Simulation summary

* Fe5Ti9O26 (P-1): r2SCAN+U atomic volume 10.4 Å^3/atom
* PtPb2 (I4/mcm): derived from the RPA on formation and cohesion (on PBEsol's orbitals) compound formation energy per lead atom in the random phase approximation -0.28 eV
* Rb2O (rubidium(I) oxide) (P21/c): DFT (r2SCAN) ρ 3.98 g/cm3, energy relative to competing phases 25 meV atom⁻¹, cohesive energy 2.48 eV per atom; vs lab value: Rb2O (Fm-3m): cohesive energy = 2.56 eV per atom (atomization enthalpy at 298 K, from measured heats, thermochemical cycle); Rb2O (cubic, Fm-3m): density = 4 g/cm³ (298 K)
* Fe4Ba4O9 (Cmmm): r2SCAN+U maximum on-site magnetic moment 3.90 Bohr magnetons, magnetization 0.00 T, FM stabilisation energy against the most favourable competing order -177 meV per magnetic atom